[r2SCAN+rVV10 + SOC] O2 group replacing one Se atom in a suspended 1T-PtSe2 monolayer (remark: the same atoms are lower as another defect; such values missed their lab check): (0/-) defect level above the top of the valence band = 1.68 eV, (0/-) defect level below the bottom of the conduction band = -0.28 eV, vacuum-referenced (0/-1) charge transition level = -4.07 eV
[LAK] gamma''-NbNi3 (space group No. 139), geometry optimized at the r²SCAN level: average carrier speed at the Fermi level = 4.86 ×10⁵ m/s
[r2SCAN+rVV10] a free-standing (-111) film of 5 cation layers cut from monoclinic (P21/c) Hf0.5Zr0.5O2, Hf and Zr in alternate planes, with 5 H2O taken up on each face per 44 Å² cell (remark: the same calculation in HSE06 missed its lab check; some molecules are loosely bound and turn easily; sensitive to the arrangement of H; the k-mesh can miss a band edge): E_vac − E_VBM(bulk) on the side with the higher vacuum level = 5.93 eV, ionization energy (IE) from the bulk VBM to the lower of the two faces' vacuum levels = 5.85 eV
[r2SCAN on r2SCAN+rVV10 geometries] bare W(110) surface, surface W atom (bonded to 10 W, and to F and Mo of the adsorbate; level with the adsorbate-free surface's top heavy atom; one of 2 alike) beside the adsorbed product of the step MoF6 → MoF5* + F*, surface coverage 0.88 nm⁻² (remark: the product may have lower forms): atoms-in-molecules (AIM) charge on W in the ground state = 0.26 e, W Bader charge (core-hole state, incl. hole charge) = -0.33 e